Computed values

Crystal, Case, Theory, Bader charge of the Cu atom [e], Summed ligand Bader charge [e], Cu atom outward displacement [Å], Bond length from the Cu atom to its nearest bonded surface atom [Å], "Remaining surface coordination of the Cu atom, ligands excluded"
adatom on Cu(111), "added Cu atom (originally bonded to 3 Cu) carrying 1 I and 1 PMe3, 1.37 nm² surface cell", r2SCAN+rVV10, 0.18, -0.12, 0.11, 2.41, 3